## solid Ga(C5H7O3)3 (C5H7O3 has SMILES COC(=O)C=C(C)[O-]), molecular solid, P-1, 2 f.u. per primitive cell, assumed isostructural with the aluminum analogue
rev-vdW-DF2 results
remark: this method missed its lab check on differences between like compounds
ΔZPE of sublimation: -5.5 kJ mol⁻¹

## solid Tm(C2H12B2N)3(thf) (C2H12B2N has SMILES [BH3-][N+]([BH3-])(C)C), molecular solid, space group: P21/c, formula units per primitive cell: 4
rev-vdW-DF2 results
remark: this method missed its lab check on differences between like compounds
ΔZPE of sublimation: -1.8 kJ mol⁻¹

## solid Sc(thd)3, crystalline molecular solid, C2/c, 4 formula units per primitive unit cell, crystallographic disorder removed in the model
rev-vdW-DF2 results
remark: this method missed its lab check on differences between like compounds
ΔZPE of sublimation: -2.0 kJ mol⁻¹

## sublimation Hf2(C6H15NSi)2(NMe2)4(s) → Hf2(C6H15NSi)2(NMe2)4(g) (C6H15NSi has SMILES CC[Si]([N-2])(CC)CC), molecular solid, P21/c, 2 f.u. per primitive cell, assumed isostructural with the titanium analogue
rev-vdW-DF2 results
remark: this method missed its lab check on differences between like compounds
ΔZPE of sublimation: -2.8 kJ mol⁻¹

## solid Mg(C5Me5)(C2H12B2N)(thf) (C2H12B2N has SMILES [BH3-][N+]([BH3-])(C)C), molecular solid, space group: P21/c, formula units per primitive cell: 4
rev-vdW-DF2 results
remark: this method missed its lab check on differences between like compounds
ΔZPE of sublimation: -4.1 kJ mol⁻¹

## solid Fe(C6H4N)(C5H5) (C6H4N has SMILES [N-]=C=C1C=CC=C1), crystal of discrete molecules, P212121, 4 f.u. per primitive cell
rev-vdW-DF2 results
remark: this method missed its lab check on differences between like compounds
ΔZPE of sublimation: -3.5 kJ mol⁻¹